Calculated properties

[PBEsol] Mg6 O12 S1 W1 (R-3, rhombohedral): cell volume per atom = 10.1 Å3/atom
[optB88-vdW] RuCo (R-3m) (remark: not the ground state; doubtful): spin polarization ratio near the Fermi energy = -8.30 %, max. atomic spin moment ms = 0.910 Bohr magnetons